DFT results

MoO2Cl2 on AlN(10-10) with full NH2 coverage of the top Al atoms and full H coverage of the top N atoms (one per atom), coverage 1.08 per nm², intact by r2SCAN+rVV10 => shortest bond from adsorbate Mo to surface N 2.22 Å, minimum H-bond length, surface N-H···O (H···acceptor distance) 2.09 Å, largest change in Mo-Cl bond length on adsorption 0.294 Å, largest change in Mo-O bond length on adsorption 0.045 Å